| compound | symmetry | system | theory | remark | result |
|---|---|---|---|---|---|
| the aqueous cleavage of the Si-O bond of Si(CH3)2(OH)-OSi(OH)3 (a cluster model of a low-k organosilicate) by F⁻ with NH4⁺ | - | 3 further explicit waters, etchant at 1 mol/L, its parts already together, associative path | ωB97M-V/C-PCM//B3LYP-D4 | this method missed its lab check | ΔG‡ at 25 °C (maximum rise in G from the reactants or any prior minimum) 67.0 kJ/mol; log10 of the pseudo-first-order Eyring rate constant per bond in s⁻¹ at 25 °C and 1 mol/L preassociated etchant 1.1 |
| antimony interstitial in amorphous Hf41Si11N48 | - | initially placed in the largest voids and relaxed, averaged over sites | PBEsol on r2SCAN geometries | not checked against measurements; a learned potential made the glass | solution energy relative to bulk Sb 0.84 eV |
| Hf1 O4 Si1 | #141 | O-site vacancy complexed with H in an interstitial position, charge +1, atom: Si with 1 H at 1.52 Å and 3 O at 1.61 Å, 1.5 Å from the defect | PBEsol ΔSCF on r2SCAN geometries | such values missed their lab check; the H fills the vacancy; the frozen core may make Si's shifts 10 to 20% too large | Si 2p core-level binding energy shift from the defect-free crystal 0.40 eV |
| a-In-Zn-O (cation ratio In:Zn = 2:1) | - | In atom (bonded to 4 O at 2.04 to 2.07 Å), pristine structure from quench run 3 | HSE06 on r2SCAN geometries | such values missed their lab check, which had only other elements; a learned potential made the glass | ¹¹⁵In C_Q 323 MHz |
| isolated Au adatom on clean m-ZrO2(-111) | - | - | r2SCAN+rVV10 | this method missed its lab check on barriers | hopping diffusion barrier E_hop along the lowest-barrier direction 0.387 eV; activation energy for adatom hopping in the second easiest direction 0.502 eV |
| Si-Si bond cleavage by aqueous HF in the SiF3-Si(SiH3)(GeH3)2 cluster model of SiGe | - | extra explicit waters: 3, etchant: 1 M, mechanism: associative | ωB97M-V/C-PCM//B3LYP-D4 | this method missed its lab check; B3LYP-D4 and ωB97M-V disagree, so the saddle may be misplaced; a lower path may exist | ΔG‡ at 25 °C (maximum rise in G from the reactants or any prior minimum) 94.2 kJ/mol; base-10 logarithm of the per-bond Eyring rate in s⁻¹ at 25 °C and an etchant concentration of 1 mol L⁻¹ -3.7 |
| ferroelectric LiNbO3 | R3c | Sc on Nb's site | hybrid DFT (HSE06) | less sure for a partly filled d or f shell; the carriers may be the host's own; a charge may not be stable; the host's gap is unsure | E(2+/4+) - E_VBM 0.82 eV; E_CBM - E(2+/4+) 4.31 eV |
| free-standing Hf0.5Zr0.5O2 slab (parent phase: polar orthorhombic Pca21, orientation: (011), cation layers: 12) | - | polar c axis, layer-by-layer Hf/Zr ordering, no adsorbates | r2SCAN+rVV10 | not checked against measurements; it may have no barrier to the lower form; only metastable | interlayer spacing between cation layers 1 and 2 (numbered from the positively polarized surface) 1.764 Å; interlayer spacing between cation layers 2 and 3 (numbered from the positively polarized surface) 1.728 Å; interlayer spacing between cation layers 3 and 4 (numbered from the positively polarized surface) 1.812 Å; interlayer spacing between cation layers 4 and 5 (numbered from the positively polarized surface) 1.800 Å; interlayer spacing between cation layers 5 and 6 (numbered from the positively polarized surface) 1.810 Å; interlayer spacing between cation layers 6 and 7 (numbered from the positively polarized surface) 1.783 Å |
| bixbyite In2O3 | #206 | Mg substituting for In complexed with Zn substituting for In, charge -1, spin 1/2, on the In site with 6 O at a mean 2.18 Å and the In site with 6 O at a mean 2.19 Å, about C1 symmetry, nucleus: O with 1 Zn at 2.10 Å, 1 Mg at 2.12 Å and 2 In at 2.14 to 2.20 Å, 2.87 Å from the atom with the most spin | hybrid DFT (HSE06) | this charge is never the stable one | ¹⁷O principal hyperfine coupling constant (smallest in magnitude) -0.02 MHz; ¹⁷O principal hyperfine coupling constant (middle by magnitude) 0.11 MHz; largest-magnitude principal value of the ¹⁷O hyperfine tensor -20.1 MHz; core spin-polarisation contribution to A_iso(¹⁷O) 5.60 MHz |
| In on Al's site near the interface of Al2O3 on As-terminated In0.5Ga0.5As(001) | - | 0.2 Å into the amorphous Al2O3 from interface 1, the upper As-terminated (001) face of In0.5Ga0.5As against Al2O3, at a site bonded to 1 As + 4 O | HISS | one site in one model; includes a wider rearrangement of the stack; not converged with the cell's size; the same calculation in HSE06 missed its lab check | effective U for charge state -1 0.21 eV |
| O-covered Mo(110) (2×1, 0.5 ML, threefold hollows) | - | band of the symmetric Mo-N stretch of N bonded to two C and two Mo (mixed with the torsion of CH3 bonded to N; motion of the slab's own bonds; one mode per cell) at the reacting site after the step SiMe3(NMe2) → SiMe3* + NMe2*, 1.1 nm² per periodic cell | rev-vdW-DF2 | not checked against measurements; the product may have lower forms; less sure, as it couples to atoms that were held | infrared intensity per cell for polarization perpendicular to the surface 1.3 km/mol |
| amorphous In-Ga-Zn oxide (In:Ga:Zn = 4:1:1) | - | O atom (bonded to 3 In and 1 Ga at 1.93 to 2.24 Å), defect-free, quenched sample 5 | HSE06 on r2SCAN geometries | such values missed their lab check; a learned potential made the glass; the sign means little, as η is near 1 | ¹⁷O NMR quadrupolar coupling parameter C_Q 1.80 MHz |
| Al1 Sb1 | - | Ag in an interstitial position, at the chemical-potential limit giving the lowest formation energy, Δμ(Ag) = 0 eV (elemental reference) | r2SCAN+rVV10 with HSE06 band edges | a lower state may be missing; the guest may have taken a host atom's site; not checked against measurements | formation energy at the VBM for charge state -1 3.30 eV |
| first activated complex in the wet etching of the Si-N bond of silicon nitride cluster Si(NH2)2(OH)-N(SiH3)2 by OH⁻ with N(CH3)4⁺ in water | - | 3 further explicit waters, etchant at 1 mol/L, its parts already together, associative path; at this point: Si-O forms and H transfer | ωB97M-V/SMD//B3LYP-D4 | - | Wiberg bond order (WBO) of the silicon–nitrogen bond to the leaving group 0.67; intrinsic atomic orbital partial charge on the central silicon atom 1.74 e; q_IAO(leaving N) -1.32 e; Wiberg index for the partially formed Si-O bond 0.16 |
| reaction NiCp2* → Ni(Cp)* + (Cp)* on Ni/Si-terminated NiSi(111) precovered with 7.8 Ni per nm² | - | slab cell with a surface area of 1.54 nm² | harmonic transition-state theory on r2SCAN+rVV10//rev-vdW-DF2 | the same calculation in rev-vdW-DF2 missed its lab check on clean surfaces' barriers; an adsorbate's ring lies on the surface, and has nearly left its metal; may be too fast, as any rise to the separated fragments isn't counted | log₁₀ of the forward rate constant k_f (s⁻¹) at 200 °C 12.2; log₁₀ of the forward rate constant k_f (s⁻¹) at 300 °C 12.4; log₁₀ of the forward rate constant k_f (s⁻¹) at 400 °C 12.5 |
| bulk diffusion of F in fcc Rh | - | - | DFT-PBEsol | the same calculation in r2SCAN missed its lab check | E_m(F_Rh–V_Rh) 2.00 eV; interstitial F migration barrier 0.84 eV |
| reaction Co(Me-amd)2* → Co(CH3NC(CH2)NCH3)(Me-amd)* + H* on Si-terminated CoSi2(111) precovered with 2.7 N(CH3)2 per nm² | - | 1.49 nm² cell, Me-amd: N,N'-dimethylacetamidinate | harmonic transition-state theory on rev-vdW-DF2 | this method missed its lab check on clean surfaces' barriers; an adsorbed state may be short-lived; may be too fast, as any rise to the separated fragments isn't counted | log₁₀ of the forward rate constant k_f (s⁻¹) at 200 °C 6.8; log₁₀ of the forward rate constant k_f (s⁻¹) at 300 °C 7.9; log₁₀ of the forward rate constant k_f (s⁻¹) at 400 °C 8.6 |
| the reaction SiFCH3* → CH3* + SiF* on Mo/Si-terminated tetragonal MoSi2(110) | - | - | harmonic transition-state theory on optB88-vdW//rev-vdW-DF2 | the same calculation in rev-vdW-DF2 missed its lab check on barriers | log₁₀ of the forward rate constant k_f (s⁻¹) at 200 °C 4.1; log₁₀ of the forward rate constant k_f (s⁻¹) at 300 °C 5.4; log₁₀ of the forward rate constant k_f (s⁻¹) at 400 °C 6.4; log10 of the backward rate constant in site⁻¹ s⁻¹ at 300 °C and unit coverages 9.9 |
| association complex formed by GaH2F and AlH3 in the gas phase before they exchange ligands to yield GaH3 and AlH2F | - | spin-zero state | PBE0-D3(BJ)//ωB97X-D3(BJ) | not checked against measurements | enthalpy minus the summed enthalpies of the isolated reactants, all at 298 K -111.4 kJ/mol |
| the gas-phase dissociative ionization e⁻ + Y(OEt)3 → Y(OEt)2⁺ + OEt + 2 e⁻ | - | - | PBE0-D3(BJ)//ωB97X-D3(BJ) | not checked against measurements; a structure keeps a stray imaginary mode | thermodynamic threshold energy at 0 K 9.84 eV |
| clean Ag(111) | - | ordered monolayer of the phosphonic acid C12H11O3P (R-PO(OH)2 → RPO3H* + ½ H2, R = biphenyl-4-yl), packing density 4.63 molecules/nm², 2 per supercell | BEEF-vdW on rev-vdW-DF2 geometries | this kind of calculation missed its lab check; such changes were mostly too negative | change in work function after coating (Δφ) -0.69 eV |
| zinc-blende CdS | #216 | vanadium substituting for Cd | DD-RSH-CAM | less sure for a partly filled d or f shell; this method missed its lab check | E(0/1+) - E_VBM 1.91 eV; E_CBM - E(0/1+) 0.77 eV |
| amorphous HfO2 on monolayer WSe2 | - | W atom (bonded to 1 H at 1.86 Å and 5 Se at 2.50 to 2.53 Å; bonded to the added H; 3.1 Å into the monolayer WSe2 from the other interface) at a Se vacancy with added 2 H (charge -1; spin moment 1 μB; 2.0 Å into the monolayer WSe2 from the interface) in a stack | HSE06 ΔSCF on HSE06+D3(BJ) geometries | atoms' shifts narrowly missed their lab check; one small model of the interface; the mean of any spin-split line | ΔBE W 4f vs. the mean reference line in pristine monolayer WSe2 -0.52 eV |
| amorphous mixed oxide of indium, gallium and zinc in the atomic proportions 3:2:1 | - | H atom (neighbours Ga at 1.66 Å (which has 3 O), Zn at 1.96 Å (4 O), In at 2.43 Å (5 O); nearest O at 2.54 and 2.58 Å) at an O vacancy holding one H (charge +1; as H on metal; the missing O was bonded to 2 In, 1 Ga and 1 Zn; nearest metals Ga at 1.9 Å, Zn at 2.1 Å, In at 2.3 Å, In at 2.7 Å and In at 3.2 Å) | DFT (r2SCAN) | such values missed their lab check, which had only other elements; a learned potential made the glass | ²H quadrupolar coupling constant (C_Q) 0.060 MHz; electric field gradient asymmetry parameter 0.30 |
| O2 Si1 | #92 | α-cristobalite, uniaxial tension along [100], other stresses relaxed | DFT (r2SCAN) | - | E (small strain) 59 GPa |
| RuH2(PF3)3 + SiH2Cl2 → RuH3(SiHCl2)(PF3)3 (gas phase, oxidative addition) | - | - | PBE0-D3(BJ) on a saddle from the learned potential OrbMol-v2 | not checked against measurements; DFT didn't confirm this saddle | transition-state energy without ZPE or thermal corrections vs. the free reactants (singlet route, step 2 of 2) -120.4 kJ/mol |
| Ru(Me-amd)(CO) adsorbed on Ru(10-15) precovered with 11.8 O per nm² | - | 1.35 nm² cell, Me-amd: N,N'-dimethylacetamidinate | r2SCAN+rVV10//rev-vdW-DF2 | the same calculation in rev-vdW-DF2 missed its lab check on clean surfaces; the search may have missed a lower arrangement of the layer | formation energy w.r.t. Ru(s) + CH4(g) + NH3(g) + H2O(g) + H2(g) 6.40 eV |
| Ruddlesden–Popper (RP) compound Ca4Zr3O10 | - | -2% biaxially strained (001) film, P21/c structure, axes as in the high-symmetry RP parent cell, a ≤ b | DFT (LDA) | the same calculation in r2SCAN+rVV10 missed its lab check; the Ruddlesden-Popper cell can't hold tilts that may lower it; r2SCAN+rVV10 missed a lab check of how strain shifts anatase's soft mode | a-axis soft-mode frequency 125 cm⁻¹; soft phonon frequency for polarization along b 125 cm⁻¹; soft phonon frequency for polarization along c 67 cm⁻¹; relative contribution of the soft mode to the lattice dielectric constant along a 0.13; b-axis soft-mode contribution normalized to the b-axis ionic dielectric constant 0.13; relative weight of the soft mode in the phonon part of the permittivity (E ∥ c) 0.59 |
| near-interface Ge dangling-bond defect backed by one Ge and two Si at SiO2 on relaxed Si0.5Ge0.5(001) | - | 0.9 Å into the Si0.5Ge0.5 from interface 1, total charge +1, reaction: Ge-H → bare Ge + H in a nearby bond | DFT (r2SCAN) | one path at one site in one model; the products have a lower arrangement; the same calculation in HSE06 missed its lab check | E_fin relative to the neutral passivated site and a separate hole at the Si0.5Ge0.5 VBM 2.29 eV |
| calcium- and tin-codoped wurtzite AlN, with 25% and 25% of cation sites occupied, respectively | - | fully relaxed, single Al24Ca12Sn12N48 SQS | hybrid DFT (HSE06) | this method missed its lab check | calculated energy gap (counting any defect levels) 1.5 eV |
| interstitial Ga atom in a-SiO2 with an OH:Si ratio of 1:6 | - | charge state 0, ground-state site in each structural model, averaged over models | DD-PBE0 on r2SCAN geometries | not checked against measurements; the glass is a bond-switching model | solution energy with a gas-phase Ga atom as reference -0.76 eV |
| the reaction CH2N* → HCN* + H* on Si-terminated Mo3Si(110) precovered with 17.7 Si per nm² | - | 1.35 nm² cell | optB88-vdW//rev-vdW-DF2 | the same calculation in rev-vdW-DF2 missed its lab check on clean surfaces' barriers; the surface itself rearranges; the layer rearranges into a lower form than its reference; the search may have missed a lower arrangement of the layer | reverse E_a relative to isolated adsorbed products 1.01 eV |